Relaxed structures from a DFT study of interstitial C near the interface of nitrided SiO2 on 4H-SiC(11-20)

They can include metastable forms and reference structures, such as a clean host or a free molecule. Learned potentials proposed many of the starting structures, and made any amorphous part.

A periodic cell (C69H4N12O60Si107, charge +4), relaxed in r2SCAN:
252
Lattice="10.6618 0 0 0 10.0772 0 0.2082 1.0451 27.3764" pbc="T T T"
Si 2.627 0.169 0.543
C 2.709 2.133 0.53
Si 0.942 2.863 0.59
Si 9.924 5.401 0.636
Si 7.999 0.39 0.672
Si 6.246 2.846 0.737
Si 4.613 5.301 0.69
Si 6.193 7.831 0.663
Si 0.909 7.865 0.693
C 6.283 9.698 0.674
N 6.202 4.603 0.846
N 0.991 9.606 0.808
N 7.822 2.139 0.887
N 0.856 4.637 0.889
N 4.623 7.042 0.892
N 10 7.14 0.888
Si 1.976 5.395 1.944
Si 0.036 0.191 2.103
C 10.653 2.068 2.059
Si 8.866 2.758 2.132
C 8.866 4.662 2.061
Si 7.111 5.297 2.141
C 7.183 7.177 2.135
Si 8.952 7.803 2.142
C 3.609 9.678 2.106
C 8.931 9.687 2.137
Si 5.371 0.275 2.169
C 5.33 2.158 2.229
Si 3.566 2.738 2.152
C 3.626 4.644 2.173
C 1.875 7.212 2.17
Si 3.663 7.788 2.174
Si 2.726 0.206 3.686
Si 8.055 0.246 3.71
C 2.668 2.126 3.709
C 8.051 2.154 3.736
Si 0.836 2.426 3.677
Si 6.254 2.774 3.739
C 0.425 4.269 3.687
C 6.279 4.671 3.74
Si 4.508 5.299 3.738
Si 9.52 5.315 3.687
C 9.811 7.162 3.738
Si 0.948 7.792 3.734
Si 6.29 7.813 3.712
C 0.919 9.689 3.722
C 6.274 9.701 3.714
C 1.453 5.001 3.769
C 4.503 7.195 3.754
Si 5.397 0.257 5.258
C 10.677 2.095 5.302
C 5.373 2.15 5.279
Si 8.901 2.747 5.287
Si 3.592 2.754 5.273
C 8.889 4.647 5.299
C 3.674 4.652 5.314
Si 7.115 5.296 5.298
C 7.157 7.184 5.272
C 1.854 7.25 5.318
Si 3.647 7.841 5.289
Si 8.929 7.805 5.285
C 3.614 9.714 5.259
C 8.925 9.684 5.269
Si 10.699 10.275 5.296
Si 2.01 5.417 5.487
C 2.714 2.147 6.822
C 8.037 2.141 6.834
Si 0.944 2.761 6.817
Si 6.259 2.766 6.825
C 0.952 4.665 6.815
C 6.283 4.655 6.847
Si 9.824 5.305 6.816
C 4.504 7.188 6.835
C 9.832 7.191 6.819
Si 6.28 7.819 6.816
C 0.942 9.703 6.84
C 6.269 9.701 6.809
Si 2.722 10.331 6.814
Si 8.046 10.325 6.818
Si 4.533 5.293 6.864
Si 0.938 7.834 6.855
C 5.377 2.148 8.359
C 10.715 2.155 8.362
Si 3.6 2.772 8.376
Si 8.929 2.772 8.372
C 3.609 4.662 8.375
C 8.951 4.66 8.36
Si 1.827 5.291 8.393
Si 7.17 5.297 8.373
C 1.837 7.183 8.368
C 7.17 7.188 8.35
Si 3.618 7.818 8.378
Si 8.943 7.816 8.366
C 3.604 9.702 8.363
C 8.942 9.701 8.359
Si 5.387 10.334 8.351
Si 10.716 10.339 8.383
C 2.713 2.148 9.922
C 8.047 2.151 9.918
Si 0.924 2.768 9.921
Si 6.258 2.777 9.9
C 0.942 4.654 9.915
C 6.282 4.664 9.906
Si 4.496 5.296 9.917
Si 9.818 5.288 9.915
C 4.508 7.19 9.915
C 9.838 7.182 9.895
Si 0.955 7.816 9.918
Si 6.292 7.819 9.898
C 0.943 9.702 9.932
C 6.276 9.702 9.883
Si 2.727 10.333 9.92
Si 8.057 10.335 9.908
C 5.383 2.162 11.429
C 3.624 4.669 11.449
C 1.851 7.184 11.429
C 7.181 7.19 11.423
Si 8.971 7.817 11.45
C 8.946 9.703 11.444
Si 5.404 10.34 11.428
C 10.709 2.145 11.457
Si 3.583 2.78 11.481
Si 8.911 2.76 11.484
C 8.935 4.653 11.461
Si 1.827 5.283 11.458
Si 7.145 5.297 11.459
Si 3.641 7.817 11.476
C 3.608 9.709 11.47
Si 10.726 10.329 11.5
Si 0.885 2.737 13.046
Si 6.244 2.787 13.002
C 0.943 4.641 13
C 6.272 4.675 13.025
Si 4.48 5.306 13.026
Si 9.834 5.292 12.993
C 4.556 7.185 13.028
C 9.895 7.182 12.967
Si 1.005 7.815 13.015
Si 6.328 7.816 13.003
C 6.297 9.704 12.955
Si 8.071 10.319 13.035
Si 2.717 10.358 13.035
C 8.024 2.14 13.056
C 2.673 2.162 13.054
C 0.95 9.694 13.092
N 2.033 7.122 14.248
N 10.571 2.017 14.34
N 5.223 2.152 14.262
N 3.488 4.637 14.319
N 7.338 7.148 14.28
N 9.03 9.584 14.34
Si 5.365 10.471 14.409
Si 3.646 2.885 14.521
Si 1.885 5.389 14.457
Si 7.239 5.383 14.504
Si 3.607 7.84 14.526
Si 8.939 7.827 14.493
C 3.659 9.706 14.503
Si 8.988 2.781 14.581
C 9.004 4.681 14.568
Si 10.62 10.349 14.617
H 3.174 10.053 15.428
O 6.394 10.113 15.577
H 8.396 2.265 15.829
O 6.443 4.93 15.814
O 0.919 5.172 15.75
O 9.66 7.119 15.77
O 4.216 7.313 15.911
O 3.142 2.523 16.019
Si 9.98 5.504 15.973
O 0.459 9.877 16.088
O 4.156 4.675 17.122
Si 6.42 10.018 17.183
Si 5.737 5.043 17.266
O 9.513 5.035 17.428
Si 3.335 3.322 17.461
Si 4.654 7.596 17.459
O 5.146 9.126 17.596
O 7.8 9.333 17.583
O 6.413 1.427 17.748
Si 0.545 9.966 17.749
O 5.857 6.564 17.773
O 0.377 1.448 18.084
O 1.887 3.577 18.084
O 6.418 3.99 18.261
O 1.979 9.444 18.264
O 3.42 7.33 18.449
O 4.229 2.501 18.531
O 10.094 9.123 18.572
Si 5.842 2.555 18.737
Si 0.928 2.646 19.011
Si 9.856 5.002 19.025
Si 8.54 9.26 19.024
O 0.415 6.033 19.309
Si 2.751 8.502 19.349
O 10.306 3.513 19.452
O 7.885 7.997 19.781
O 8.596 5.467 19.928
O 8.276 10.569 19.944
O 3.969 9.288 20.052
O 1.81 2.1 20.239
O 6.324 2.302 20.233
O 1.777 7.906 20.491
Si 0.655 6.781 20.735
Si 8.424 6.852 20.778
Si 7.22 1.175 20.977
O 9.894 7.389 21.233
Si 4.572 9.76 21.472
O 6.157 10.119 21.466
Si 2.349 1.798 21.716
O 3.747 1.018 21.831
O 1.045 5.696 21.881
O 7.456 6.623 22.043
O 8.069 1.927 22.137
O 1.171 0.941 22.445
O 4.294 8.569 22.535
O 2.622 3.147 22.58
O 9.688 4.097 22.63
O 7.007 4.195 22.937
Si 8.335 3.26 23.024
Si 0.188 5.136 23.135
Si 6.835 5.769 23.281
O 5.301 6.279 23.566
Si 4.946 7.857 23.817
O 10.191 6.35 23.955
O 6.395 8.52 24.045
Si 1.022 10.82 24.033
Si 2.299 3.366 24.141
O 1.198 4.523 24.238
O 10.141 10.685 24.436
O 1.903 9.559 24.506
O 8.6 2.782 24.568
O 7.684 5.966 24.669
O 1.656 2.03 24.799
O 3.593 3.724 25.044
O 7.564 10.513 25.045
Si 9.096 6.642 25.069
O 4.028 8.195 25.139
O 8.899 8.244 25.055
Si 8.906 1.322 25.163
Si 7.442 8.919 25.167
Si 2.86 9.145 25.719
Si 4.029 3.992 26.55
O 9.548 6.107 26.557
O 6.917 8.379 26.611
O 3.391 10.46 26.607
H 0.379 3.656 26.741
O 9.19 1.317 26.771
O 5.571 3.469 26.806
O 4.08 5.623 26.813
O 1.898 8.339 26.776
H 5.956 11.083 27.153

A periodic cell (C69H4N12O60Si107, charge +2), relaxed in r2SCAN:
252
Lattice="10.6618 0 0 0 10.0772 0 0.2082 1.0451 27.3764" pbc="T T T"
Si 2.611 0.246 0.506
C 2.721 2.171 0.516
Si 0.946 2.914 0.603
Si 9.956 5.406 0.648
Si 6.261 7.846 0.645
Si 8.05 0.432 0.693
Si 0.942 7.877 0.716
C 6.33 9.713 0.67
Si 6.285 2.877 0.751
N 0.883 4.673 0.841
Si 4.606 5.281 0.752
N 4.656 7.049 0.834
N 1.014 9.636 0.819
N 7.866 2.177 0.9
N 6.225 4.633 0.887
N 10.043 7.16 0.866
Si 3.569 7.908 1.881
Si 0.094 0.268 2.147
C 0.057 2.153 2.115
C 8.945 4.693 2.114
C 7.281 7.193 2.087
Si 9.049 7.829 2.142
C 8.987 9.73 2.14
C 3.615 9.75 2.053
Si 5.406 0.31 2.151
C 5.359 2.176 2.22
Si 3.577 2.724 2.166
Si 8.93 2.807 2.157
C 3.58 4.637 2.201
Si 1.819 5.288 2.189
Si 7.18 5.296 2.185
C 1.903 7.185 2.192
C 4.829 7.606 3.286
Si 2.715 0.222 3.691
Si 8.134 0.316 3.726
C 2.702 2.111 3.714
C 8.091 2.196 3.739
Si 0.923 2.76 3.714
C 0.942 4.662 3.739
Si 9.825 5.296 3.722
C 9.848 7.201 3.732
Si 0.968 7.817 3.746
Si 6.606 7.966 3.651
C 0.946 9.698 3.725
C 6.344 9.79 3.704
Si 6.285 2.753 3.757
C 6.274 4.67 3.755
Si 4.436 4.988 3.814
C 4.229 6.842 4.087
C 7.177 7.203 5.242
C 3.62 9.668 5.25
Si 5.416 0.24 5.28
Si 0.073 0.252 5.287
C 0.058 2.145 5.269
C 5.382 2.126 5.282
Si 3.58 2.678 5.311
Si 8.947 2.783 5.299
C 8.936 4.672 5.268
Si 1.798 5.239 5.312
Si 7.16 5.293 5.291
C 1.782 7.155 5.312
Si 8.978 7.817 5.291
C 8.958 9.705 5.27
C 3.561 4.541 5.352
Si 3.474 7.836 5.517
C 2.702 2.101 6.843
C 8.05 2.144 6.823
Si 0.929 2.747 6.838
Si 6.271 2.758 6.833
C 0.924 4.636 6.839
C 6.271 4.656 6.821
Si 9.814 5.278 6.837
C 9.813 7.173 6.831
Si 6.283 7.81 6.818
C 0.94 9.679 6.83
C 6.28 9.687 6.809
Si 8.062 10.328 6.828
Si 4.486 5.236 6.862
C 4.503 7.149 6.864
Si 0.907 7.797 6.871
Si 2.709 10.308 6.85
C 7.158 7.173 8.34
C 5.378 2.135 8.354
C 10.705 2.128 8.366
Si 3.598 2.744 8.393
Si 8.93 2.757 8.386
C 3.594 4.634 8.38
C 8.928 4.646 8.364
Si 1.817 5.267 8.386
Si 7.156 5.279 8.377
C 1.828 7.165 8.366
Si 3.6 7.791 8.426
Si 8.931 7.8 8.379
C 3.61 9.675 8.368
C 8.938 9.687 8.36
Si 5.388 10.318 8.366
Si 10.712 10.316 8.394
C 2.706 2.127 9.924
C 8.037 2.133 9.914
Si 0.925 2.748 9.924
Si 6.262 2.759 9.907
C 0.929 4.637 9.908
C 6.266 4.648 9.901
Si 4.492 5.269 9.925
Si 9.814 5.271 9.919
C 4.505 7.167 9.924
C 9.829 7.167 9.894
Si 0.943 7.791 9.919
Si 6.28 7.798 9.901
C 0.941 9.679 9.928
C 6.273 9.685 9.883
Si 2.716 10.311 9.935
Si 8.051 10.318 9.917
C 5.376 2.143 11.427
C 10.699 2.124 11.449
C 3.611 4.65 11.447
C 1.842 7.169 11.425
C 7.172 7.178 11.418
Si 8.958 7.797 11.444
C 8.935 9.688 11.447
Si 5.393 10.32 11.43
Si 8.915 2.743 11.48
Si 3.587 2.759 11.479
C 8.917 4.637 11.453
Si 1.826 5.262 11.451
Si 7.145 5.282 11.454
Si 3.622 7.794 11.478
C 3.607 9.69 11.465
Si 10.712 10.305 11.495
C 2.662 2.141 13.05
C 8.015 2.123 13.047
Si 0.886 2.718 13.029
Si 6.248 2.768 12.994
C 0.925 4.621 12.986
C 6.26 4.658 13.02
Si 4.476 5.286 13.017
Si 9.838 5.28 12.975
C 4.547 7.168 13.024
C 9.882 7.167 12.964
Si 0.988 7.786 12.992
Si 6.312 7.795 12.989
C 6.288 9.688 12.957
Si 2.7 10.334 13.026
Si 8.063 10.296 13.026
C 0.946 9.673 13.083
N 2.01 7.102 14.245
N 10.567 2 14.33
N 5.219 2.138 14.258
N 3.485 4.621 14.32
N 7.318 7.134 14.276
Si 1.877 5.367 14.429
N 9.006 9.576 14.351
Si 5.345 10.453 14.388
Si 3.641 2.87 14.489
Si 7.236 5.375 14.478
Si 3.585 7.819 14.499
Si 8.929 7.815 14.452
C 3.647 9.684 14.494
Si 8.985 2.764 14.554
C 8.992 4.665 14.552
Si 10.594 10.325 14.578
H 3.139 10.039 15.402
O 6.36 10.116 15.583
O 0.909 5.149 15.736
H 8.4 2.263 15.815
O 6.449 4.918 15.806
O 9.64 7.107 15.753
Si 9.971 5.496 15.932
O 4.189 7.306 15.909
O 3.147 2.513 16.009
O 0.446 9.88 16.076
O 4.155 4.678 17.129
Si 5.738 5.042 17.239
Si 6.402 10.012 17.17
Si 3.335 3.319 17.429
O 9.521 5.043 17.413
Si 4.646 7.587 17.436
O 5.142 9.112 17.616
O 7.786 9.335 17.585
Si 0.537 9.966 17.714
O 6.408 1.407 17.779
O 5.851 6.559 17.767
O 0.383 1.442 18.099
O 1.892 3.581 18.073
O 6.413 3.992 18.253
O 1.967 9.438 18.252
O 4.22 2.505 18.524
O 3.429 7.327 18.462
O 10.092 9.134 18.57
Si 5.831 2.561 18.722
Si 0.934 2.655 18.993
Si 9.864 5.011 18.994
Si 8.538 9.277 19.008
O 0.425 6.037 19.306
Si 2.748 8.507 19.329
O 10.315 3.526 19.446
O 7.896 8.019 19.792
O 8.611 5.479 19.917
O 8.281 10.585 19.942
O 3.948 9.316 20.047
O 1.818 2.136 20.242
O 6.315 2.326 20.23
O 1.785 7.913 20.49
Si 0.665 6.786 20.725
Si 8.437 6.861 20.763
Si 7.218 1.197 20.956
O 9.906 7.388 21.238
Si 4.571 9.781 21.453
O 6.157 10.138 21.452
Si 2.364 1.831 21.708
O 3.755 1.038 21.836
O 1.059 5.707 21.882
O 7.469 6.634 22.033
O 8.063 1.949 22.128
O 1.183 0.98 22.445
O 4.304 8.588 22.521
O 2.655 3.171 22.585
O 9.691 4.116 22.623
O 7.009 4.217 22.939
Si 8.336 3.279 23.013
Si 0.198 5.148 23.132
Si 6.848 5.794 23.277
O 5.316 6.311 23.564
Si 4.965 7.892 23.805
O 10.206 6.354 23.966
O 6.417 8.552 24.019
Si 1.039 10.852 24.031
Si 2.33 3.39 24.146
O 1.208 4.528 24.231
O 10.159 10.729 24.431
O 1.907 9.58 24.497
O 8.604 2.81 24.559
O 7.695 5.994 24.663
O 1.695 2.048 24.801
O 3.619 3.761 25.049
O 8.923 8.267 25.021
O 7.586 10.538 25.024
Si 9.111 6.661 25.077
O 4.054 8.25 25.125
Si 7.47 8.945 25.139
Si 8.92 1.357 25.164
Si 2.878 9.191 25.709
Si 4.056 4.019 26.563
O 9.534 6.142 26.568
O 6.944 8.402 26.579
O 3.409 10.515 26.583
O 9.206 1.349 26.763
O 5.605 3.503 26.813
H 0.399 3.651 26.754
O 4.114 5.643 26.833
O 1.954 8.391 26.789
H 6.008 11.1 27.147

A periodic cell (C69H4N12O60Si107, net moment 2 μB), relaxed in r2SCAN:
252
Lattice="10.6618 0 0 0 10.0772 0 0.2082 1.0451 27.3764" pbc="T T T"
Si 2.629 0.258 0.525
C 2.725 2.184 0.51
Si 0.962 2.929 0.617
Si 6.256 7.827 0.639
Si 8.046 0.429 0.71
Si 4.611 5.312 0.742
Si 9.98 5.423 0.666
N 4.645 7.067 0.702
Si 0.981 7.878 0.75
C 6.335 9.706 0.669
Si 6.29 2.886 0.763
N 0.9 4.685 0.849
N 1.026 9.643 0.817
N 7.876 2.178 0.897
N 6.236 4.64 0.875
N 10.073 7.17 0.869
Si 3.667 7.894 1.936
C 3.615 9.77 2.023
Si 0.106 0.266 2.15
C 0.07 2.155 2.117
C 8.955 4.695 2.108
C 7.311 7.194 2.063
Si 9.05 7.828 2.137
C 9.001 9.733 2.138
Si 5.406 0.304 2.158
C 5.369 2.174 2.217
Si 3.592 2.743 2.17
Si 8.941 2.811 2.16
C 3.602 4.635 2.196
Si 1.856 5.304 2.202
Si 7.18 5.308 2.186
C 1.939 7.196 2.204
C 4.82 7.601 3.265
Si 6.521 7.94 3.617
Si 2.735 0.205 3.677
Si 8.131 0.314 3.721
C 2.71 2.105 3.713
C 8.104 2.195 3.738
Si 0.939 2.762 3.715
C 0.951 4.662 3.744
C 6.284 4.653 3.747
Si 9.834 5.3 3.72
C 9.853 7.201 3.734
C 0.955 9.693 3.729
C 6.37 9.798 3.697
Si 6.292 2.76 3.751
Si 4.436 5.061 3.84
Si 0.988 7.804 3.759
C 4.235 6.789 4.194
C 7.163 7.203 5.236
Si 0.075 0.243 5.282
Si 5.413 0.219 5.256
C 0.061 2.141 5.272
C 5.383 2.115 5.28
Si 3.579 2.673 5.311
Si 8.951 2.784 5.289
C 8.934 4.673 5.271
Si 1.807 5.246 5.315
Si 7.145 5.3 5.272
Si 8.957 7.809 5.282
C 3.62 9.641 5.253
C 8.96 9.701 5.272
C 3.548 4.511 5.375
C 1.746 7.153 5.357
Si 3.492 7.763 5.49
C 8.046 2.139 6.822
Si 0.931 2.741 6.833
Si 6.263 2.755 6.817
C 0.915 4.629 6.849
C 6.263 4.651 6.821
Si 9.807 5.278 6.83
C 9.788 7.171 6.845
Si 6.256 7.793 6.807
C 0.932 9.672 6.839
C 6.273 9.678 6.81
Si 2.711 10.283 6.832
Si 8.054 10.319 6.815
C 2.697 2.078 6.851
Si 4.472 5.242 6.853
C 4.48 7.149 6.934
Si 0.887 7.787 6.87
C 5.372 2.128 8.355
C 10.697 2.123 8.371
Si 3.589 2.736 8.382
Si 8.922 2.752 8.375
C 3.585 4.625 8.391
C 8.917 4.64 8.369
Si 1.809 5.263 8.381
Si 7.143 5.275 8.365
C 1.812 7.161 8.386
C 7.141 7.168 8.351
Si 3.593 7.782 8.437
Si 8.911 7.793 8.373
C 3.6 9.669 8.381
C 8.928 9.682 8.366
Si 5.378 10.308 8.352
Si 10.705 10.309 8.384
C 2.696 2.121 9.931
C 8.027 2.127 9.917
Si 0.916 2.742 9.917
Si 6.25 2.754 9.897
C 0.918 4.631 9.916
C 6.255 4.642 9.905
Si 4.478 5.265 9.922
Si 9.803 5.266 9.911
C 9.814 7.162 9.903
Si 0.931 7.783 9.917
Si 6.264 7.79 9.897
C 0.93 9.673 9.936
C 6.262 9.678 9.887
Si 2.707 10.304 9.926
Si 8.04 10.311 9.907
C 4.49 7.161 9.956
C 5.366 2.138 11.43
Si 1.815 5.256 11.447
Si 7.133 5.277 11.445
C 1.829 7.164 11.438
C 7.16 7.173 11.426
Si 8.945 7.79 11.439
Si 5.382 10.313 11.421
C 10.688 2.119 11.454
Si 8.904 2.737 11.472
Si 3.576 2.753 11.473
C 3.6 4.644 11.457
C 8.906 4.631 11.457
Si 3.611 7.788 11.484
C 3.595 9.685 11.474
C 8.924 9.683 11.451
Si 10.702 10.299 11.488
C 8.003 2.117 13.05
Si 0.874 2.713 13.024
Si 6.235 2.763 12.987
C 0.914 4.616 12.992
C 6.249 4.652 13.024
Si 4.464 5.281 13.016
Si 9.827 5.274 12.969
C 4.536 7.163 13.042
C 9.871 7.162 12.971
Si 0.978 7.779 12.992
Si 6.301 7.789 12.987
C 6.277 9.683 12.961
Si 2.69 10.328 13.022
Si 8.053 10.29 13.02
C 2.649 2.135 13.056
C 0.935 9.668 13.09
N 10.557 1.997 14.336
N 5.209 2.135 14.264
N 3.475 4.617 14.331
N 1.997 7.098 14.26
N 7.307 7.131 14.286
Si 1.865 5.362 14.427
Si 8.919 7.809 14.449
N 8.994 9.571 14.358
Si 5.334 10.449 14.381
Si 8.973 2.757 14.547
Si 3.629 2.865 14.483
Si 7.227 5.371 14.47
Si 3.574 7.814 14.502
C 3.636 9.68 14.5
C 8.981 4.66 14.554
Si 10.583 10.322 14.571
H 3.129 10.038 15.406
O 6.344 10.115 15.587
O 0.9 5.144 15.743
H 8.392 2.263 15.815
O 6.446 4.918 15.81
O 9.626 7.102 15.76
Si 9.961 5.49 15.925
O 4.174 7.313 15.925
O 3.143 2.511 16.015
O 0.435 9.889 16.083
O 4.152 4.682 17.14
Si 5.736 5.045 17.236
Si 6.402 10.015 17.168
Si 3.334 3.32 17.426
O 9.52 5.04 17.417
Si 4.645 7.591 17.442
O 5.15 9.112 17.634
O 7.789 9.345 17.586
Si 0.536 9.973 17.713
O 6.41 1.41 17.783
O 5.848 6.56 17.773
O 0.389 1.446 18.118
O 1.897 3.584 18.084
O 1.967 9.44 18.249
O 6.41 3.997 18.256
O 4.221 2.505 18.523
O 3.436 7.335 18.48
O 10.093 9.143 18.576
Si 5.83 2.564 18.723
Si 0.944 2.661 19.01
Si 9.872 5.02 18.993
Si 8.539 9.286 19.009
O 0.431 6.051 19.3
Si 2.751 8.521 19.335
O 10.326 3.538 19.455
O 7.897 8.027 19.79
O 8.62 5.491 19.916
O 8.284 10.596 19.94
O 3.944 9.342 20.047
O 6.317 2.335 20.23
O 1.83 2.144 20.255
O 1.786 7.926 20.492
Si 0.668 6.795 20.725
Si 8.442 6.871 20.768
Si 7.224 1.21 20.961
O 9.911 7.407 21.227
O 6.165 10.147 21.443
Si 4.578 9.787 21.459
Si 2.375 1.839 21.729
O 3.771 1.048 21.842
O 1.061 5.712 21.871
O 7.475 6.645 22.031
O 8.072 1.969 22.119
O 1.198 0.982 22.451
O 4.325 8.578 22.501
O 2.671 3.182 22.59
O 9.713 4.115 22.613
O 7.029 4.235 22.928
Si 8.352 3.293 23.02
Si 0.211 5.152 23.136
Si 6.862 5.81 23.29
O 5.327 6.319 23.558
Si 4.973 7.902 23.814
O 10.208 6.358 23.949
O 6.425 8.559 24.012
Si 1.052 10.859 24.047
Si 2.355 3.404 24.162
O 1.235 4.548 24.221
O 10.166 10.756 24.42
O 1.922 9.591 24.5
O 8.617 2.826 24.557
O 7.717 6.004 24.662
O 1.697 2.069 24.793
O 3.645 3.765 25.048
O 8.94 8.285 24.953
O 7.598 10.556 24.963
Si 9.131 6.685 25.084
O 4.047 8.267 25.1
Si 7.489 8.964 25.129
Si 8.925 1.369 25.172
Si 2.888 9.209 25.736
Si 4.067 4.026 26.583
O 9.567 6.176 26.56
O 7.019 8.427 26.569
O 3.406 10.553 26.558
O 9.194 1.344 26.759
O 5.617 3.504 26.811
H 0.405 3.671 26.769
O 4.13 5.647 26.813
O 1.956 8.402 26.786
H 6.008 11.104 27.154
